First-principles data

Formula	Space group	Case	Functional	Remark	Maximum local spin moment [μ_B]
CuCoF6	C2/m, no. 12	substitutional Ag impurity at the Cu site, substitution level 1/4	r2SCAN+rVV10	doubtful	3.137